{"compound": "bare Ru(0001)", "system": "reaction SiH2(NEt2)2 → C8H21N2Si* + H* (by C-H scission; SiH2(NEt2)2 = bis(diethylamino)silane) at a full inhibitor layer of butanethiol (bound by BuSH → C4H9S* + ½ H2; 5.7 per nm²), less one molecule per cell,, 1.57 nm² cell, gas at 10 Pa", "method": "transition-state theory on r2SCAN+rVV10", "remark": "not checked against measurements; an unconfirmed saddle; assumes that the H is carried off; with estimated vibrations", "base-10 logarithm of the per-site net rate in s⁻¹ at 150 °C, assuming no competing reactions": -9.3, "base-10 logarithm of the per-site net rate in s⁻¹ at 250 °C, assuming no competing reactions": -8.2, "base-10 logarithm of the per-site net rate in s⁻¹ at 350 °C, assuming no competing reactions": -7.4}
{"compound": "amorphous HfO2 surface bearing 6.7 OH groups per nm²", "system": "reaction MoOCl4 → MoOCl3* + Cl*, 1.19 nm² cell", "method": "HSE06-D3(BJ)//r2SCAN+rVV10", "remark": "not checked against measurements; one patch of a glass that a learned potential made; other bonds change too", "reaction energy before product desorption, relative to the separated reactants, with the surface annealed [eV]": -2.52}
{"compound": "bare (110) face of tungsten", "system": "SiH2I2 adsorbed on a full inhibitor layer of aniline (bound by aniline → C6H6N* + ½ H2; 2.7 per nm²), less one molecule per cell,, 1.48 nm² cell", "method": "r2SCAN+rVV10", "remark": "not checked against measurements", "molecular adsorption energy (negative if bound) [eV]": -3.94}
{"compound": "clean (100) surface of TiN", "system": "reaction MoO2Cl2 → MoO2Cl* + Cl* at a full inhibitor layer of 1,3-diisopropylimidazol-2-ylidene (bound by IiPr → C9H15N2* + ½ H2; 1.7 per nm²), 1.78 nm² cell, gas at 10 Pa", "method": "transition-state theory on optB88-vdW//r2SCAN+rVV10", "remark": "not checked against measurements; from a constrained structure, not a true saddle; its electronic state is in doubt; with estimated vibrations", "Arrhenius activation energy referenced to the adsorbed state at 400 °C [eV]": 0.76, "log10 of the rate constant from the adsorbed state in s⁻¹ at 400 °C": 7.5, "log10 of the reverse rate constant in s⁻¹ at 400 °C": 10.1, "base-10 logarithm of the per-site forward rate in s⁻¹ at 400 °C, assuming no reverse reaction": 4.2}
{"compound": "amorphous SiO2 surface bearing 4.1 OH groups per nm²", "system": "MoCl5 adsorbed on a full inhibitor layer of phenol (bound by phenol + OH* → C6H5O* + H2O; 4.1 per nm²), less one molecule per cell,, 1.45 nm² cell, gas at 10 Pa", "method": "transition-state theory on optB88-vdW//r2SCAN+rVV10", "remark": "not checked against measurements; one patch of a glass that a learned potential made; the slab has a lower form; with estimated vibrations", "lg θeq for molecular adsorption at 400 °C, with no reactions considered": -7.0}
{"compound": "bare (111) face of copper", "system": "reaction Ru(chd)(CO)3 → Ru(chd)(CO)2* + CO* (Ru(chd)(CO)3 = tricarbonyl(1,3-cyclohexadiene)ruthenium) at a full inhibitor layer of 3-hexyne (bound by hexyne → C6H9* + ½ H2; 2.7 per nm²), 1.48 nm² cell, gas at 10 Pa", "method": "transition-state theory on rev-vdW-DF2//r2SCAN+rVV10", "remark": "not checked against measurements; the product can fall back, so it assumes a further step that takes 1 s; with estimated vibrations", "base-10 logarithm of the per-site net rate in s⁻¹ at 150 °C, assuming no competing reactions": -18.6, "base-10 logarithm of the per-site net rate in s⁻¹ at 250 °C, assuming no competing reactions": -17.8, "base-10 logarithm of the per-site net rate in s⁻¹ at 350 °C, assuming no competing reactions": -17.2}
{"compound": "bare cubic TaN(100), distorted", "system": "HfCl4 adsorbed on a full inhibitor layer of aniline (bound by aniline → C6H6N* + ½ H2; 3.9 per nm²), less one molecule per cell,, 1.54 nm² cell", "method": "rev-vdW-DF2//r2SCAN+rVV10", "remark": "not checked against measurements; its electronic state is in doubt; the ideal slab's distortion is peculiar to this cell", "molecular adsorption energy (negative if bound) [eV]": -2.57}